Q: What does DD-PBE0 on HSE06 geometries give for an Ag dopant on a Ga site (Ag_{Ga}) in indium gallium zinc oxide in P2/m (Ga and Zn ordered in rows, charge -1, spin 1/2, about Cs symmetry, nucleus: O with 1 Ga at 1.82 Å, 2 Zn at 1.92 to 2.13 Å and 1 Ag at 2.22 Å, 2.22 Å from the atom with the most spin, mean of 2 alike) (remark: the sign means little, as η is near 1)?
A: The C_Q(¹⁷O) is 3.04 MHz.

Q: What does PBEsol ΔSCF on r²SCAN+rVV10 geometries give for an F atom (bonded to Si of the surface; F-surface Si 1.60 Å) of reacted F2 (split into 2 × F (on Si)) on Si(100)-(2×1), with one Cl on each dimer atom (coverage 0.85 per nm²) (remark: other products may be lower)?
A: The fluorine 1s ionisation energy referred to the adsorbate-free surface's vacuum level after calibration against a single measured line is 690.97 eV.

Task: estimate the transition-state theory on optB88-vdW//r²SCAN+rVV10 (no better than guessing on published processes) result for the initial uptake of tricarbonyl(2,3-dimethylbutadiene)ruthenium after the inhibitor bis(dimethylamino)dimethylsilane (100 Pa; a full layer wherever it stays) on adsorbate-free Ru(0001) against model SiOCH (methylated a-SiO2, 2.8 Si-bound CH3 and 1.4 OH per square nanometre) (precursor at 10 Pa) (remark: r2SCAN+rVV10 missed its lab check on sticking probabilities; first steps on ideal surfaces, not a film's selectivity; one patch of a glass that a learned potential made; the slab may have a lower form; this approach missed its lab check on selectivity; uptake on Ru(0001) may be too high; uptake on SiOCH may be too high).
Answer: log10[uptake rate on Ru(0001) / uptake rate on SiOCH] at 150 °C 3.3, log10[uptake rate on Ru(0001) / uptake rate on SiOCH] at 250 °C 2.7 and log10[uptake rate on Ru(0001) / uptake rate on SiOCH] at 350 °C 2.3

Task: estimate the scalar-relativistic PBE0 result for a pair of neutral Nb and Bi atoms in vacuum (lowest electronic state found, relative to the separate atoms) (remark: not checked against measurements).
Answer: V(r = 0.9 Å) 469.6 eV and V(r = 1 Å) 299.7 eV

Task: estimate the HSE06 on r²SCAN geometries result for a Zn atom (bonded to 4 O; to 3 O without the defect; 2.43 Å from the defect) at interstitial H (charge +1; as a hydroxyl; nearest metals Zn at 2.4 Å, Zn at 2.4 Å, In at 2.7 Å, In at 3.4 Å and Ga at 3.5 Å) in a-InGaZnO (In:Ga:Zn = 2:2:1) (remark: such values missed their lab check; a learned potential made the glass).
Answer: ⁶⁷Zn quadrupole coupling C_Q (eQV_zz/h) -29.7 MHz

Task: estimate the ωB97M-V//r²SCAN+rVV10 result for the reaction O-H* + HfCp(OMe)3 → O-Hf(OMe)3* + CpH (HfCp(OMe)3 = (cyclopentadienyl)trimethoxohafnium) on (0001) surface of β-Si3N4 with 6.0 OH and 6.0 NH groups per square nanometre (1.50 nm² cell) (remark: not checked against measurements; the slab has a lower form).
Answer: final-state energy with products adsorbed, relative to reactants at infinite separation -0.96 eV, energy of the separated products relative to the separated reactants -0.48 eV, ΔE_rxn (separated reactants → separated products, surface annealed) -0.62 eV and byproduct desorption energy, E_des 0.48 eV

Task: estimate the RPBE//rev-vdW-DF2 result for *CH3NCH2 → *CH3NCH + *H on the Al/Sc-terminated Al3Sc(111) facet.
Answer: activation energy (E_a) relative to the adsorbed reactant state 0.65 eV and energy of the activated complex relative to the reactant in the gas phase -0.41 eV

Q: What does transition-state theory on r²SCAN+rVV10 give for RuO4 adsorbed on hydroxylated (0001) surface of wurtzite ZnO with 5.6 bridging OH groups per nm² (1.08 nm² cell, gas at 10 Pa) (remark: not checked against measurements; includes a rearrangement of the surface; the polar slab has an unscreened field)?
A: The log10 of the equilibrium fractional coverage by the intact molecule at 250 °C, ignoring reactions is -2.7.